Simulation summary

| Formula | Space group | System | lab value | Method | Result |
|---|---|---|---|---|---|
| CrSnF6 | R-3 | - | - | PBEsol | N(E) within ~0.2 eV of EF 0.255 states/eV per atom; spin polarization near the Fermi level -7.27 % |
| cubic FeBiO3 (iron bismuth oxide) | Pm-3m | - | FeBiO3 (perovskite, R3c): ordered moment = 3.7 μB (for Fe, neutron diffraction) | LAK | N(E) within ~0.2 eV of EF 0.307 states/eV per atom; spin polarization near the Fermi level -27.87 %; largest on-site spin moment 4.086 Bohr magnetons |
| cubic Ti3Fe5 intermetallic | Im-3m | -3% biaxial (001) strain at constant perpendicular cell length | - | PBEsol | N(E) within ~0.2 eV of EF 0.620 states/eV per atom; spin polarization near the Fermi level 46.30 %; largest on-site spin moment 2.292 Bohr magnetons; direction-averaged in-plane stress σip (positive for tension) -17.04 GPa |
| NbReSe4 | P-6m2 | - | - | PBE | N(E) within ~0.2 eV of EF 0.785 states/eV per atom |